Calculated properties

r2SCAN on HSE06 geometries run on cubic boron nitride, Si–vacancy defect pair (Si_B–Va_N), charge q = 0, electron spin 1, symmetry ≈ C_3v finished: integrated spin density summed over all B sites = 1.24 electrons, integrated spin density summed over all N sites = 0.41 electrons, integrated spin density summed over all Si sites = 0.35 electrons